Computed values

r2SCAN+rVV10 gives the band of the antisymmetric C-H stretch of CH3 bonded to N (the lower in wavenumber of 2 such; one mode per cell) at the reacting site after the step SiMe3(NMe2) → SiMe3* + NMe2* on pristine m-ZrO₂(1̄11) surface (1.3 nm² surface cell) (remark: such values missed their lab check in r2SCAN+rVV10; the product may have lower forms) an ω_harm of 2994 cm-1, an anharmonic frequency (Morse estimate) of 2869 cm-1 and a harmonic frequency of the deuterated isotopologue (D replacing H) of 2216 cm-1.

rev-vdW-DF2 predicts that the band of the C-N stretch of N bonded to C and Mo (mixed with the rock of CH3 bonded to C; skeletal bend at C bonded to three C and N; the 2nd highest in wavenumber of 3 such; one mode per cell) at the reacting site after the step Si-H* + Mo(NtBu)2(NMe2)2 → Si-Mo(NtBu)2(NMe2)* + HNMe2 on Si(100)-(2×1):H with one H bonded to each Si of every dimer (1.2 nm² surface cell) (remark: the product may have lower forms) has an ω_harm of 1178 cm-1.

rev-vdW-DF2 gives the band of the Si-O stretch of OH bonded to Si (mixed with the bend of OH bonded to Si; motion of the slab's own bonds; the higher in wavenumber of 2 such; 2 modes per cell) at the reacting site after the step O-H* + Si(nPr)(OMe)3 → O-Si(OMe)3* + C3H8 on OH-terminated amorphous SiO₂ (4.1 OH nm⁻²) (1.5 nm² surface cell) (remark: such values missed their lab check in r2SCAN+rVV10; one small patch, and a learned potential made the glass; the product may have lower forms) an intensity-weighted centroid of the harmonic frequencies of 974 cm-1.

rev-vdW-DF2 gives the band of the umbrella of CH3 bonded to N (mixed with the antisymmetric deformation of CH3 bonded to N; 7 modes per cell) at the reacting site after the step Hf(NMe2)4 → Hf(NMe2)3* + NMe2* on ruthenium(0001) carrying a quarter monolayer of oxygen in hcp hollows, (2×2) (1.0 nm² surface cell) (remark: such values missed their lab check in r2SCAN+rVV10; the product may have lower forms) an intensity-weighted centroid of the harmonic frequencies of 1391 cm-1.